Simulation summary

Within AM05, CuZnAl4 in I422 is found to have a bulk modulus of 101 GPa.

Within PET-OMAD-S (machine-learned potential), intermetallic TiCu2Al in P4mm is found to have a bulk modulus of 127 GPa.